Within r²SCAN+rVV10, Li₂La₂AsI₅ in #65 is found to have a calculated Eg of 0.32 eV.
CuBe₄As₃ in #73 was studied in r2SCAN, where its calculated Eg equals 0.79 eV.